compound & symmetry & case & theory & binding energy of an extra lithium atom to the host lattice [eV] & insertion voltage V_ins (one Li atom added) [V] & relaxation volume Ω_rel of an interstitial lithium atom [Å^3] & Li-induced change in net cell magnetic moment (one atom added) [Bohr magnetons] & potential at which lithium uptake begins [V] \\
\hline
Li2InGaS4 & P21, monoclinic & native Li interstitial & r2SCAN & -0.06 & -0.06 & 11.9 & 1 & -0.06 \\